compound & space group & system & theory & remark & conduction-band effective mass [m_0] & observed \\
\hline
monoclinic GaAlO₃ & - & -1% biaxial strain parallel to (001) & PBEsol & - & 0.31 & - \\
strontium hafnium tin oxide Sr₂HfSnO₆ & I4/m & - & r2SCAN & - & 0.39 & - \\
hafnium zirconium tin sulfide Hf₂Zr₂SnS₁₀ & P3̄m1 & +1.5% biaxial strain parallel to (0001) & r²SCAN+rVV10 & - & 0.66 & - \\
cubic BaTiO₃ & - & -1.6% biaxial strain parallel to (001) & PBEsol & - & 0.56 & unstrained BaTiO3 (P4mm): electron mass 6.5 m_e \\
PbGe₄Se₃Te₂ & R3m & +2.4% biaxial strain parallel to (0001), zero out-of-plane strain & PBEsol & - & 0.30 & - \\
Pb₄SSe₂Te & C2/m & uniaxial [010] strain of +2%, laterally clamped & LDA (VWN) & doubtful: the gap is so narrow that the bands may be inverted & 0.12 & - \\
Na2TaNbO6 & P4/m & - & RPBE & - & 0.44 & - \\
lithium magnesium tantalum oxide Li₂MgTa₂O₇ & I4/mmm & - & PBE & - & 0.45 & - \\
indium aluminum oxide InAlO₃ & R3c & - & PBE & - & 0.27 & - \\
YSbO₄ & I4₁/amd & - & PBEsol & - & 0.38 & - \\
brookite TiO₂ & Pbca & +0.5% biaxial strain parallel to (001) & RPBE & - & 1.63 & unstrained TiO2 (anatase, I41/amd): electron mass 1 m_e (smallest effective mass, slightly oxygen-deficient) \\
strontium indium sulfide SrIn₂S₄ & Cccm & +3% shear, axes [010] and [100] & PBE & - & 0.27 & - \\